Computed values

- CH₂ adsorbed on the (0001) face of ruthenium already covered with 1.9 cyclopentadienyl ligands per square nanometer, 1.59 nm² of surface per periodic cell: r²SCAN+rVV10//rev-vdW-DF2 (remark: the same calculation in rev-vdW-DF2 missed its lab check on clean surfaces) formation energy relative to CH₄(g) and H₂(g) 0.48 eV
- Rh(100) surface with adsorbed Rh(cyclo[CCHCHCHCH])(CH₂CHCHCH₂): r²SCAN+rVV10//rev-vdW-DF2 (remark: the same calculation in rev-vdW-DF2 missed its lab check; an adsorbate's ring lies on the surface, and has nearly left its metal) ΔE_f (vs. Rh(s), CH₄(g), H₂(g)) 7.46 eV